Simulation summary

ωB97X-D3(BJ) predicts that the formation of RuH(C6H6)(PH2) from Ru(C6H6) and PH3 by gas-phase oxidative addition has a Hirshfeld charge on Ru in the product of 0.17 e.
ωB97X-D3(BJ) gives the gas-phase insertion RuF5 + SiF2 → Ru(SiF3)F4 (remark: a species has a lower, rearranged form) a Hirshfeld charge on Ru in the product of 0.78 e and a Hirshfeld charge on Si in the product of 0.57 e.